DFT results

AgInTeS [I2₁2₁2₁] was studied in HSE06@PBE, where its computed band gap equals 1.0 eV.

Cu₂Ag₂Al₃ [P1] was studied in DFT-r2SCAN, where its computed band gap equals 0.0 eV.

Within DFT-r2SCAN, MnFeCo₃Ni₂Pd [P-1] is found to have a computed band gap of 0.0 eV.

Within HSE12s, the (001) surface of La₃FeC₃ [Cmcm] (t_film = 5.4 Å) is found to have a computed band gap of 0.0 eV.